Computed values

MS2 predicts that 2H-CSi (space group P63mc) (initialized in the wurtzite phase) (remark: doubtful: it includes the strain energy of another functional's geometry) has an energy relative to the R3m phase of 4.06 meV atom⁻¹.